## Ag1 Cd1 Li1 S4 Si1 (I-4)
HSE06 results
formation energy from the elements: -0.84 eV atom⁻¹

## Ag1 Sn1 Ti1 (F-43m)
LDA results
remark: not the ground state; doubtful: it includes the strain energy of another functional's geometry
formation energy from the elements: 0.07 eV atom⁻¹

## Cs1 Rb1 Se4 Y2 (P-6m2)
r²SCAN results
formation energy from the elements: -2.04 eV atom⁻¹

## C1 Ge3 (C2/m)
r²SCAN results
formation energy from the elements: 0.41 eV atom⁻¹

## Ca4 Ge3 Mg4 Sn1 (I4mm)
optB86b-vdW results
remark: doubtful: it includes the strain energy of another functional's geometry
formation energy from the elements: -0.59 eV atom⁻¹

## As3 N1 Sc4 (Pm-3m)
HSE06 results
remark: doubtful: it includes the strain energy of another functional's geometry
formation energy from the elements: -1.36 eV atom⁻¹

## N2 Ni1 Si4 Sr2 Zn3 (C222)
rVV10 results
remark: doubtful: it includes the strain energy of another functional's geometry
formation energy from the elements: -0.47 eV atom⁻¹

## Au1 Cu1 (P6/mmm)
r2SCAN+D3(BJ)-ATM results
formation energy from the elements: 0.12 eV atom⁻¹
observed: Au1 Cu1 (phase not stated): formation enthalpy -4.46 kcal/mol (298.15 K)

## Rb2 Se2 Zn1 (Ibam)
HSE06 results
formation energy from the elements: -1.16 eV atom⁻¹

## Al2 Br1 I1 S2 (Cm)
rev-vdW-DF2 results
formation energy from the elements: -1.23 eV atom⁻¹

## Ge1 Pt4 Si3 Ti4 (I-42m)
PBEsol results
formation energy from the elements: -0.97 eV atom⁻¹

## Fr4BiAsP4 (Fmm2)
r²SCAN results
formation energy from the elements: -0.47 eV atom⁻¹

## cesium silver bismuth bromide double perovskite
r²SCAN results
formation energy from the elements: -1.42 eV atom⁻¹

## Ta5WCN5 (P3m1)
r2SCAN+SOC results
formation energy from the elements: -0.98 eV atom⁻¹

## NbIrSi (F-43m)
PBEsol results
formation energy from the elements: -0.74 eV atom⁻¹

## In5 N1 P4 (I-4)
r²SCAN results
formation energy from the elements: -0.27 eV atom⁻¹

## TaNiAl2 (P4/mmm)
PBEsol results
formation energy from the elements: -0.46 eV atom⁻¹

## Al1 Bi1 S2 (P2/c)
MS-B86bl results
formation energy from the elements: -0.72 eV atom⁻¹

## C4 Hf1 Ti2 W1 (R3m)
r2SCAN+SOC results
formation energy from the elements: -0.79 eV atom⁻¹

## Be4Zn2S3Se3 (P3m1)
r2SCAN+SOC results
formation energy from the elements: -0.97 eV atom⁻¹

## Pd3WSe5 (R3)
HSE06 results
remark: doubtful: it includes the strain energy of another functional's geometry
formation energy from the elements: -0.04 eV atom⁻¹

## Al1 As1 Ga3 P1 Sb2 (Pm)
PBEsol results
formation energy from the elements: -0.23 eV atom⁻¹

## HfAuGa (F-43m)
TM results
formation energy from the elements: -0.42 eV atom⁻¹

## ordered Al0.75In0.25Te (Pm-3m)
PBEsol results
formation energy from the elements: -0.22 eV atom⁻¹